DFT results

compound & space group & theory & remark & result \\
\hline
Gd2H2BrCl3 & #156 & r2SCAN+rVV10 & - & electron effective mass for density of states calculations 18 m₀; NC (300 K) 1.9e+21 per cm³; E(next same-spin CB) − E(lowest CB) 0.00 eV; hole eff. mass 2.9 m₀; m*_DOS,h 4.1 m₀; NV (300 K) 2.1e+20 per cm³ \\
Ga2Nb2Ta & #127 & r²SCAN & - & imaginary part of the interband dielectric function at 0.5 eV 43; imaginary part of the interband dielectric function at 0.75 eV 38; imaginary part of the interband dielectric function at 1 eV 28; imaginary part of the interband dielectric function at 1.25 eV 27; imaginary part of the interband dielectric function at 1.5 eV 25; imaginary part of the interband dielectric function at 2 eV 19 \\
C12H28BrN & #82 & r2SCAN+rVV10 & - & modulus of the bromine nuclear quadrupole coupling e²Qq/h 1.52 MHz; highest Br NQR frequency 0.760 MHz \\
C28H34N4O2 & #2 & r2SCAN+rVV10 & - & oxygen electric field gradient (Vzz) -14.9 ×10²¹ V/m²; ηQ(O) 0.36; modulus of the oxygen nuclear quadrupole coupling e²Qq/h 9.21 MHz; highest O NQR frequency 2.70 MHz \\
In7Mg12La2 & #147 & r²SCAN & metallic, and in good metals electrons carry most of the heat & B/G 3.15; longitudinal sound velocity vL 3.87 km/s; shear sound velocity 1.83 km/s; vm 2.06 km/s; Debye temperature (ΘD) 209 K; minimum lattice thermal conductivity 0.49 W/(m·K) \\
Al2AmBr8 & P2/c & r2SCAN+rVV10 & - & closest Al–Br contact distance 2.30 Å; closest Am–Br contact distance 3.14 Å \\
CuCo & #166 & r²SCAN & - & (ρλ)_max (worst transport axis) 12.4 ×10⁻¹⁶ Ω m²; spin polarization of the current 63 % \\
GaIn2Rh2 & #71 & r²SCAN & - & plasma frequency 5.98 eV; root mean square (RMS) electron velocity on the Fermi surface 8.11 ×10⁵ m/s; ρ0λ product 11.6 ×10⁻¹⁶ Ω m²; minimum unscreened plasma frequency 4.62 eV; maximum plasma energy ħω_p 7.17 eV; ρλ product along the best axis 8.07 ×10⁻¹⁶ Ω m² \\
Rb5HCl4 & #71 & r2SCAN+rVV10 shifted to the HSE06 gap & - & threshold energy for direct absorption of 1 per micrometer 4.92 eV; calculated onset energy in excess of the band gap Eg 0.48 eV; threshold energy for direct absorption of 10 per micrometer 5.11 eV; linear absorption coefficient (direct transitions, 589 nm) 0.00 per μm; theoretical maximum power conversion efficiency of a 0.5 μm thick solar cell from direct absorption 0.0 % \\
Sc4CO3 & #221 & r²SCAN & - & closest Sc–C contact distance 2.25 Å; closest Sc–O contact distance 2.25 Å \\
Fr(O2)4 & Immm & r²SCAN & - & dNN(O–O) 1.22 Å; closest Fr–O contact distance 3.35 Å \\
PaCeRb2Te4 & #10 & r2SCAN+rVV10 & - & abs(m_spin) on Ce (SOC) 1.14 μB; abs(m_spin) on Pa (SOC) 1.37 μB; total spin mag. moment incl. SO coupling 2.91 μB per formula unit \\